Simulation summary

| compound | space group | case | method | remark | result |
|---|---|---|---|---|---|
| the gas-phase ion-pair formation e⁻ + ZrCl4(PH3) → ZrCl3(PH3)⁺ + Cl⁻ + e⁻ | - | - | B2GP-PLYP-D3(BJ)//ωB97X-D3(BJ) | not checked against measurements | thermochemical threshold energy at 0 K 7.62 eV |
| Mo(110) + 5.4 Cl nm⁻² (terrace) | - | etch step *MoCl2 + *Cl → MoCl3(g) (the Mo is an adatom, and takes Cl from the terrace), simulation cell with a 1.12 nm² cross-section parallel to the surface | RPBE//r²SCAN+rVV10 | not checked against measurements | reaction energy (to the adsorbed product in its lowest form found) 0.62 eV |
| Cu(100) + 7.9 H/nm² (adsorbed on the bare surface) | - | removal of one surface atom as Cu(g), simulation cell with a 1.01 nm² cross-section parallel to the surface | RPBE//r²SCAN+rVV10 | not checked against measurements; a rebuilt layer, which a real surface needn't reach; an upper bound | removal energy (at the easiest site found, with any ligands taken from the surface) 3.16 eV |
| gas-phase dissociative electron attachment e⁻ + Rh(allyl) → Rh⁻ + allyl | - | - | CCSD(T)//ωB97X-D3(BJ) | not checked against measurements; some of this molecule's thresholds have a large triples correction; an atom's spin-orbit lowering may be too small | thermochemical threshold energy at 0 K 2.13 eV |
| gas-phase negative ion formation via e⁻ + SnF$_2$Br$_2$ → SnFBr$_2$⁻ + F | - | - | ωB97M-V//ωB97X-D3(BJ) | not checked against measurements | thermochemical threshold energy at 0 K 0.50 eV |
| Ir2P | Fm-3m | - | r²SCAN + spin-orbit coupling | not checked against measurements; the lattice has imaginary phonons at 295 K in one or more functionals | squared Drude plasma energy 54.6 eV² |
| dissociation of adsorbed CH$_2$CNH into CH$_2$CN* and H* on Si-terminated TaSi$_2$(10$\bar{1}$2) | - | - | r²SCAN+rVV10//rev-vdW-DF2 | not checked against measurements | reaction energy (each species adsorbed separately) 0.22 eV |
| Pd on Se's site in free-standing monolayer 2H-WSe2 | - | - | hybrid DFT (HSE06) | a charge is only barely stable | most stable charge with Fermi level in mid gap 0.00 e; highest stable charge 0.00 e; lowest stable charge -1 e |
| the reaction CH2C(CH2)CH2O* → CH2C(CH2)CHO* + H* on Ru(10-11) | - | - | RPBE//rev-vdW-DF2 | the saddle is mainly another motion than the bond's breaking | activation barrier from the adsorbed reactant 0.38 eV |
| isolated neutral As–Bi diatomic system | - | vs. E$_{cm}$, classical scattering on the repulsive part of V(r), lowest state found | scalar-relativistic LDA | not checked against measurements | momentum-transfer cross section (at 100 eV) 5.07 Å²; momentum-transfer cross section (at 300 eV) 3.30 Å²; momentum-transfer cross section (at 1000 eV) 1.89 Å²; momentum-transfer cross section (at 3000 eV) 1.04 Å² |
| CoCp2 adsorbed on a free monolayer of MoS2 | - | non-dissociative adsorption, θ = 0.72 nm⁻² | r²SCAN+rVV10 | the gap nearly closes, so it's sensitive to the cell and method | deformation energy of the surface 0.00 eV; deformation energy of the adsorbate 0.05 eV; interaction energy of the deformed adsorbate and surface -0.76 eV; nonlocal dispersion term of the adsorption energy -0.40 eV |
| ZrO$_2$ (polar orthorhombic Pca2₁) doped with Mg on 3.12% of the cation sublattice and charge-balanced by vacancies on 1.56% of O sites | - | (111) layer under equibiaxial strain of -2%, one Zr$_{31}$MgO$_{63}$ special quasi-random cell, domain-wall-free polarization reversal through the tetragonal phase | DFT (LDA) | the same calculation in r2SCAN+rVV10 missed its lab check; probably an upper bound; real films switch at far lower fields | intrinsic coercive field from the path's steepest slope (forward) 8.2 MV/cm; intrinsic coercive field from the path's steepest slope (backward) 8.8 MV/cm |
| NH/ScSi(010) (Sc/Si-terminated, axis convention c < a < b) | - | - | rev-vdW-DF2 | the program warned about an electronic state | net Bader charge on the adsorbate -1.40 e; work function change on adsorption (one adsorbate per 1.16 nm²) 0.05 eV; highest harmonic wavenumber of the adsorbate 3316 cm-1 |
| amorphous indium zinc oxide with an atomic In:Zn ratio of 1:2 | - | O atom (bonded to 4 In; 3.11 Å from the defect) at interstitial H (charge -1; as a hydroxyl; nearest metals Zn at 2.4 Å, Zn at 2.5 Å, In at 2.6 Å, In at 2.6 Å and In at 2.8 Å) | DFT (r2SCAN) | not checked against measurements; a learned potential made the glass; it may ionize in a larger cell; metals trap two of the electrons, and in HSE06 such forms are almost never as stable as charge +1; includes a lasting rearrangement of the glass; without the cell's charged background, about 0.2 eV higher per unit of positive charge; with the core hole its sign may differ | initial-state O 1s binding-energy shift (relative to its element's mean in the defect-free film) -0.38 eV; initial-state O 1s binding-energy shift (relative to the same atom without the defect) 0.07 eV |
| quartz (SiO$_2$) | P3$_2$21, #154 | copper interstitial defect ($\mathrm{Cu_{i}}$), M$_{tot}$ = 1 μ_B at q = 0, M$_{tot}$ = 0 μ_B at q = -1, metastable state at q = -1 | HSE06 + one-dimensional multiphonon theory | one charge is never the lowest (negative U); such values missed their lab check badly, and real capture can be far faster | direct multiphonon capture cross-section at 300 K (electron capture at charge 0) 5.2e-14 cm²; direct multiphonon capture cross-section at 150 K (electron capture at charge 0) 5.8e-14 cm²; direct multiphonon capture cross-section at 450 K (electron capture at charge 0) 5e-14 cm²; direct multiphonon capture coefficient at 300 K (electron capture at charge 0) 8.7e-07 cm³/s; activation energy of the capture cross-section near 300 K (electron capture at charge 0) 0.00 eV |
| a Si dangling bond (backed by two O and one Si) near the interface of SiO2 on Si(111) | - | 1.4 Å into the amorphous SiO2 from interface 1, total charge 0, reaction: Si• + H2 → Si-H + H | r²SCAN + harmonic transition-state theory | one path at one site in one model; the released atom ends up bonded, not free; an end point may not be fully relaxed; more than one step, with one saddle converged; only H's modes are counted; no tunnelling; the same calculation in HSE06 missed its lab check | kinetic isotope effect on the forward rate, hydrogen over deuterium (at 125 °C) 4.1; kinetic isotope effect on the forward rate, hydrogen over deuterium (at 400 °C) 2.8 |
| H_i in a-In-Ga-Zn-O (In:Ga:Zn = 2:1:3) | - | q = -1, hydroxyl with O–Zn = 2.01 Å and O–In = 2.24 Å, next O at 1.97 Å from H | DFT (r2SCAN) | a learned potential made the glass; this method's wavenumbers just missed their lab check | harmonic O-H stretch wavenumber 3507 cm-1; O-H bond length 0.977 Å; Bader charge of H 0.59 e |
| gas-phase negative ion formation via e⁻ + TiCl$_4$(AsH$_3$) → TiCl$_3$(AsH$_3$) + Cl⁻ | - | - | r²SCAN-D4//ωB97X-D3(BJ) | not checked against measurements | thermochemical threshold energy at 0 K 0.13 eV |
| HCl adsorbed on Si(100)-(2×1), with one OH and one H on each dimer, and every OH on the same side of the row | - | coverage 0.85 per nm², intact | CCSD(T)-corrected RPA+rSE//r²SCAN+rVV10 | not checked against measurements | adsorption energy (negative if bound) -0.43 eV |
| a-InGaZnO (In:Ga:Zn = 4:2:3) | - | O atom (bonded to 3 In and 1 Zn; 3.03 Å from the defect) at an O vacancy holding one H (charge +1; as H on metal; the missing O was bonded to 1 In, 1 Ga and 2 Zn; nearest metals Zn at 1.9 Å, Zn at 2.0 Å, Ga at 2.9 Å, Ga at 3.0 Å and In at 3.7 Å) | DFT (r2SCAN) | such values missed their lab check; a learned potential made the glass; includes a lasting rearrangement of the glass | quadrupole coupling C_Q of ¹⁷O 2.69 MHz; field-gradient asymmetry η 0.75 |
| Hf/1H-TaS$_2$ free-standing monolayer with one S2 double vacancy, both S atoms of a column removed (one Hf atom) | - | - | r²SCAN+rVV10 on rev-vdW-DF2 geometries | not checked against measurements; noisy, as this method makes the sheet falsely magnetic | barrier to pass through the sheet from where it lands 2.21 eV |
| surface-bound cyclo[CH$_2$CH$_2$CHCHCH] on the Si-terminated RhSi(011) slab (MnP-type bulk cell with b < a < c) | - | - | rev-vdW-DF2 | - | shortest bond from adsorbate C to surface Rh 2.23 Å; shortest bond from adsorbate C to surface Si 1.90 Å; longest C-C bond length within the adsorbate 1.55 Å |
| gas-phase reaction SiH3(NMe2) + HF → SiH2F(NMe2) + H2 | - | - | transition-state theory on ωB97M-V//PBE0-D3(BJ) | not checked against measurements; the barrier from the reactants' complex may be much higher | log10 of the rate per molecule in s⁻¹ under 100 Pa of the co-reactant (200 °C) -8.6; log10 of the rate per molecule in s⁻¹ under 100 Pa of the co-reactant (300 °C) -6.7; log10 of the rate per molecule in s⁻¹ under 100 Pa of the co-reactant (400 °C) -5.3 |
| TiSi (titanium silicide) | Pnma, #62 | oxygen interstitial defect ($\mathrm{O_{i}}$) | DFT (r2SCAN) | - | relaxation volume (192-site supercell) 10.5 Å³; distance from the defect atom to the nearest Si atom 1.69 Å; Bader charge of the O defect atom -1.58 e |
| amorphous InGaZnO4 of low density (4.75 g/cm³) | - | Zn atom (neighbours O at 1.86, 1.95, 2.00 and 2.18 Å; nearest metal Ga at 2.86 Å; 4.53 Å from the defect) at interstitial H (charge 0; as H on metal; nearest metals Zn at 1.6 Å, In at 2.1 Å, Zn at 3.2 Å, In at 3.5 Å and Ga at 3.6 Å) | DFT (r2SCAN) | a learned potential made the glass; the structure isn't a minimum in HSE06; this form is never the stable one in HSE06 | net s spin on the atom (in its PAW sphere) -0.001 electrons; net p spin on the atom (in its PAW sphere) 0.001 electrons; net d spin on the atom (in its PAW sphere) 0.011 electrons |
| HfO$_2$ (amorphous, 6.7 surface F per nm²) | - | reaction SiMe3(NMe2) → SiMe3* + NMe2* (SiMe3(NMe2) = (dimethylamino)trimethylsilane), cell footprint 1.19 nm² | rev-vdW-DF2//r²SCAN+rVV10 | r2SCAN+rVV10 missed its lab check on barriers; a lower path may exist; one patch of a glass that a learned potential made; the slab has a lower form | activation barrier (from the adsorbed state) 1.46 eV; transition-state energy (relative to the separated reactants) 0.18 eV |
| SiMe2Cl2 adsorbed on bare α-Al2O3(0001) | - | non-dissociative adsorption, θ = 0.73 nm⁻² | r²SCAN+rVV10 | not checked against measurements; at best metastable, as a reacted form is lower in r2SCAN+rVV10 | adsorption energy (negative if bound) -1.08 eV |
| atomic O on acac-precovered Ir(111) (1.9 acac/nm²) | - | 1.61 nm² cell, acac: acetylacetonate | rev-vdW-DF2 | - | net Bader charge on the adsorbate -0.80 e; work function change on adsorption 0.10 eV; highest harmonic wavenumber of the adsorbate 488 cm-1 |
| Hf(HBr)NBr3 adsorbed on Hf/N-terminated HfN(100) | - | - | rev-vdW-DF2 | this method missed its lab check; the program warned about an electronic state | formation energy (against Hf(s), HBr(g), NH3(g) and H2(g)) -8.83 eV |
| Lu$_3$Cu$_4$Si$_4$ (lutetium copper silicide) | Immm, #71 | structure optimized with r2SCAN, axes chosen so that c > b > a | r²SCAN + Boltzmann transport with a constant mean free path | this method missed its lab check; so anisotropic that a polycrystal's value can lie far from the mean | apparent carrier density from the size of the mean Hall coefficient at 295 K 0.871 ×10²² cm⁻³; Hall mobility at 295 K per nm of mean free path 2.57 cm²/(V s) |
| Cu2O(100) with 5.6 bridging OH per nm² (a model of copper's native oxide) | - | reaction WCl5 → WCl4* + Cl* (with one of the surface's O pulled off it and onto the W, so that the unit has no bond to the surface), 1.43 nm² cell | rev-vdW-DF2//r²SCAN+rVV10 | r2SCAN+rVV10 missed its lab check on barriers; a lower path may exist | transition-state energy (relative to the separated reactants) -1.30 eV |
| bare C54-TiSi2(001) | - | reaction [C2H3O2]* + Ru(tmm)(CO)3 → [C2H3O2]Ru(tmm)(CO)2* + CO (Ru(tmm)(CO)3 = tricarbonyl(trimethylenemethane)ruthenium) at a full inhibitor layer of acetic acid (bound by AcOH → C2H3O2* + H*; 3.2 per nm²), 1.57 nm² cell, gas at 10 Pa | transition-state theory on r²SCAN+rVV10 | not checked against measurements; the slab has a lower form; with estimated vibrations | log10 of the rate constant of desorption of the gaseous product in s⁻¹ (250 °C) 5.5; log10 of the reaction probability per collision (250 °C) -17.8 |